Within MACE-MPA-0 (machine-learned potential), Ru2Si (space group Fm-3m) (remark: without LO-TO splitting) is found to have a highest zone-center phonon frequency of 315 cm⁻¹.
CuPS3 (space group P42/mnm) (at 2 GPa) was studied in DFT (PBEsol) (remark: without LO-TO splitting), where its highest zone-center phonon frequency equals 570 cm⁻¹.
Cs3Ag3As2 (space group R-3m) was studied in DFT (PBEsol) (remark: without LO-TO splitting), where its highest zone-center phonon frequency equals 233 cm⁻¹.
Within vdW-DF2, HgPbF6 (space group R-3) (remark: without LO-TO splitting) is found to have a highest zone-center phonon frequency of 446 cm⁻¹.
Al4As3Bi (space group Amm2) was studied in r2SCAN meta-GGA (remark: without LO-TO splitting), where its highest zone-center phonon frequency equals 373 cm⁻¹.
Within DFT (PBEsol), K5H4F (space group R-3m) (remark: without LO-TO splitting) is found to have a highest zone-center phonon frequency of 788 cm⁻¹.
Within r2SCAN meta-GGA, NbCo5 (space group Cmmm) (fixed NbIr5 cell) (remark: without LO-TO splitting) is found to have a highest zone-center phonon frequency of 167 cm⁻¹.
Within PET-OMAD-S (machine-learned potential), RbCsMgBrCl3 (space group I4mm) (+3% isotropic strain within the (001) plane) (remark: without LO-TO splitting) is found to have a highest zone-center phonon frequency of 292 cm⁻¹.
Within r2SCAN meta-GGA, TiCu4Al3 (space group I4/mmm) (remark: without LO-TO splitting) is found to have a highest zone-center phonon frequency of 337 cm⁻¹.
PdNi2AgSn2 (space group Cmmm) was studied in MACE-MPA-0 (machine-learned potential) (remark: without LO-TO splitting), where its highest zone-center phonon frequency equals 210 cm⁻¹.
HfSi2GeO8 (space group Cmm2) (at 1.5 GPa) was studied in DFT (PBEsol) (remark: without LO-TO splitting), where its highest zone-center phonon frequency equals 890 cm⁻¹.
VPd2Au (space group P4/mmm) was studied in HSE06 hybrid DFT (remark: without LO-TO splitting), where its highest zone-center phonon frequency equals 265 cm⁻¹.
Within rVV10, V2S5 (space group P21/m) (-0.5% biaxial strain in the (001) plane) (remark: without LO-TO splitting) is found to have a highest zone-center phonon frequency of 532 cm⁻¹.
MgGeTe2 (space group R-3m) was studied in PET-OMat-S (machine-learned potential) (remark: without LO-TO splitting), where its highest zone-center phonon frequency equals 208 cm⁻¹.
WC-type MoN (space group P-6m2) was studied in r2SCAN meta-GGA (remark: without LO-TO splitting), where its highest zone-center phonon frequency equals 503 cm⁻¹.
Within DFT (PBEsol), ordered In0.75Al0.25P0.75As0.25 (space group Amm2) (remark: without LO-TO splitting) is found to have a highest zone-center phonon frequency of 397 cm⁻¹.
L21 ScCo2Sn was studied in HSE03 (remark: doubtful; without LO-TO splitting), where its highest zone-center phonon frequency equals 258 cm⁻¹.
KRhS2 (space group P-3m1) was studied in DFT (PBEsol) (remark: without LO-TO splitting), where its highest zone-center phonon frequency equals 325 cm⁻¹.
Co2AlGe2 (space group P-3m1) was studied in PET-OMat-S (machine-learned potential) (remark: without LO-TO splitting), where its highest zone-center phonon frequency equals 342 cm⁻¹.
Within r2SCAN meta-GGA, ordered CaGeP0.5As1.5 (space group C2) (remark: without LO-TO splitting) is found to have a highest zone-center phonon frequency of 383 cm⁻¹.
Within HSE06 hybrid DFT, LiZrIrPb (space group F-43m) (remark: without LO-TO splitting) is found to have a highest zone-center phonon frequency of 356 cm⁻¹.
NOClF4 (space group I4cm) was studied in PET-OMAD-S+D3(BJ) (machine-learned potential) (remark: without LO-TO splitting), where its highest zone-center phonon frequency equals 2219 cm⁻¹.
Within PET-OMat-S (machine-learned potential), Lu3TeS2 (space group P-3m1) (remark: without LO-TO splitting) is found to have a highest zone-center phonon frequency of 287 cm⁻¹.
Within DFT (PBEsol), CdSiF6 (space group R-3) (-1% isotropic strain within the (10-10) plane) (remark: without LO-TO splitting) is found to have a highest zone-center phonon frequency of 690 cm⁻¹.